{"compound": "α-Pt2Si(101) with a hexagonal NbN(10-10) overlayer", "method": "r2SCAN+rVV10", "ideal work of separation [J m-2]": 1.51, "shortest film–substrate distance [Å]": 2.17, "work function difference (NbN minus Pt2Si) [eV]": 0.516}
{"compound": "cubic NaBr(110) on top of hexagonal ZnS(10-10) [4H polytype]", "method": "r2SCAN+rVV10 with HSE06 band edges", "valence band discontinuity ΔE_v (positive if higher in NaBr) [eV]": -1.13, "conduction band discontinuity ΔE_c (positive if higher in NaBr) [eV]": 0.769}